Simulation summary

crystal & symmetry & case & method & result \\
\hline
NbCo$_2$Zn & Fm-3m & ε$_{biax}$ = +2.4% in the (001) plane & N12 & density of electronic states g(E) within roughly 0.2 eV on either side of the Fermi level 0.795 states/eV per atom; average electron speed at the Fermi level 2.235 10⁵ m/s; spin polarization near E$_F$ 21.50 %; maximum atom-resolved spin moment 0.365 μ_B; energy difference ΔE with respect to the unstrained lattice 7.625 meV atom⁻¹; average in-plane stress (σ$_{xx}$ + σ$_{yy}$)/2 (tensile > 0) 4.555 GPa \\
NbAuAl & I4mm & - & DFT (r2SCAN) & lattice parameter a 2.996 Å; unit cell dimension c 11.07 Å; mass density 10.59 g/cm^3; mean distance to the closest neighbouring atom 2.723 Å \\
ScIn$_5$N$_6$ & P3m1 & - & TM & cell volume per atom 15 Å³/atom \\
SrZrPd2 & P4/mmm & -1% biaxial strain in the (001) plane & PBEsol+DMFT & calculated bandgap energy 0.0 eV \\
Hf$_2$ZrTiO$_8$ & Cmm2 & - & DFT (r2SCAN) & frequency of the lowest Γ-point optical mode (negative values denote imaginary frequencies) 76.85 cm-1; average ε$_∞$ 5.024; long-wavelength index of refraction (isotropic average) 2.241 \\
AuAlTe$_2$ & I-42d & - & optB88-vdW & calculated bandgap energy 0.3 eV \\
Ca$_2$AgO$_6$I & R3 & [1-100] axis strained uniaxially by +3% & evGW0@r2SCAN & calculated bandgap energy 3.6 eV \\
CdHg$_4$S$_3$Te$_2$ & R3m & - & B3PW91 & calculated bandgap energy 0.0 eV \\